Calculated properties

1. Al2Te3 (space group I-42d), (101) surface: r2SCAN (remark: may be polar) surface energy 0.2 J/m2
2. Ga3GeSr2 (space group Fmmm, #69), (010) surface plane: r2SCAN work function 2.2 eV
3. Pd2Ru2Ti3 (space group I4/mmm, #139), (001) surface plane: RPBE adsorption energy of H by RPBE -0.02 eV, adsorption energy of CO by RPBE -0.74 eV, adsorption energy of H less that of CO by RPBE 0.72 eV
4. Al2NbZr3 (space group P-3m1, #164): r2SCAN bulk modulus 118 GPa
5. BeLiPt2 (space group Fm-3m, #225), (210) surface plane: r2SCAN surface energy 1.8 J/m2
6. Al6Fe5Mn (space group Cmmm, #65), (100) surface plane: r2SCAN surface energy 1.9 J/m2
7. C4NTi5 (space group R-3m, #166), H interstitial: r2SCAN binding energy of one added H atom -1.15 eV, volume that one added H atom takes up 2.5 Å³, change of the cell's net moment with one H atom added 0.00 μB
8. ClF2Ga (space group C2/m, #12): r2SCAN+rVV10 net magnetic moment 0.0 μB/atom
9. Mg32BeV7O40 (space group P4/m): r2SCAN+U computed band gap 2.5 eV
10. Pb7PtAl16Se16S16 (space group C2): HSEsol volume 24 Å³/atom
11. HfHo2Ir2Re6Sc (space group P3m1, #156): r2SCAN formation energy -0.5 eV/atom
12. Ga2AlSe2S2 (space group R-3m): HSE06 computed least direct gap 2.55 eV